PBEsol gives MgTa2O6 (P42/mnm) (+3% biaxial strain in the (001) plane) a strain energy of 20.65 meV/atom and a direction-averaged in-plane stress σ_ip (positive for tension) of 9.298 GPa. HSE06 gives Mg₂CaSe₃ (P3̄m1, no. 164) (on the lattice of CaMg2S3) a calculated lowest direct band-gap energy E_dir of 3.961 eV.